First-principles data

Q: What does Meep, on r2SCAN+rVV10 give for CsHg3Bi (space group I4mm)?
A: The contrast for dense lines and spaces on the mask is 95.0 % and the mask-induced best-focus difference between two pitches is 15.7 nm.

Task: estimate the Meep, on r2SCAN result for WMo2NiB3 (space group No. 63).
Answer: contrast for dense lines and spaces on the mask 94.6 % and mask-induced best-focus difference between two pitches 6.3 nm

Task: estimate the Meep, on r2SCAN result for Mg3Pd4Au (space group No. 65).
Answer: contrast for dense lines and spaces on the mask 96.0 % and mask-induced best-focus difference between two pitches 10.7 nm

Task: estimate the Meep, on r2SCAN result for Mg2NiGe (space group No. 11).
Answer: contrast for dense lines and spaces on the mask 92.8 % and mask-induced best-focus difference between two pitches 13.9 nm

Q: What does Meep, on r2SCAN give for Ca12MgAg5 (space group No. 71)?
A: The contrast for dense lines and spaces on the mask is 95.3 % and the mask-induced best-focus difference between two pitches is 16.3 nm.

Task: estimate the Meep, on r2SCAN result for GdIrGa5 (space group No. 123).
Answer: contrast for dense lines and spaces on the mask 93.2 % and mask-induced best-focus difference between two pitches 9.8 nm

Task: estimate the Meep, on r2SCAN result for Ti4CN2 (space group Cmcm).
Answer: contrast for dense lines and spaces on the mask 95.6 % and mask-induced best-focus difference between two pitches 5.8 nm

Q: What does Meep, on r2SCAN give for Nb2Cr3Al (space group R-3m)?
A: The contrast for dense lines and spaces on the mask is 92.1 % and the mask-induced best-focus difference between two pitches is 13.7 nm.

Task: estimate the Meep, on r2SCAN result for MgIr3 (space group No. 194).
Answer: contrast for dense lines and spaces on the mask 93.4 % and mask-induced best-focus difference between two pitches 9.8 nm

Task: estimate the Meep, on r2SCAN result for Dy2BC (space group No. 12).
Answer: contrast for dense lines and spaces on the mask 98.7 % and mask-induced best-focus difference between two pitches 6.1 nm

Task: estimate the Meep, on r2SCAN result for Th6N5 (space group No. 12).
Answer: contrast for dense lines and spaces on the mask 96.8 % and mask-induced best-focus difference between two pitches 6.0 nm

Task: estimate the Meep, on r2SCAN result for Zr6FeSn2 (space group No. 189).
Answer: contrast for dense lines and spaces on the mask 93.9 % and mask-induced best-focus difference between two pitches 8.3 nm

Task: estimate the Meep, on r2SCAN result for thorium digermanide (space group No. 63).
Answer: contrast for dense lines and spaces on the mask 92.1 % and mask-induced best-focus difference between two pitches 9.4 nm

Task: estimate the Meep, on r2SCAN result for Sc5O (space group No. 15).
Answer: contrast for dense lines and spaces on the mask 94.6 % and mask-induced best-focus difference between two pitches 11.6 nm

Q: What does Meep, on r2SCAN+rVV10 give for La6FeTl2 (space group No. 12)?
A: The contrast for dense lines and spaces on the mask is 93.1 % and the mask-induced best-focus difference between two pitches is 17.0 nm.

Task: estimate the Meep, on r2SCAN result for Ni5Pd4 (space group No. 139).
Answer: contrast for dense lines and spaces on the mask 93.8 % and mask-induced best-focus difference between two pitches 13.3 nm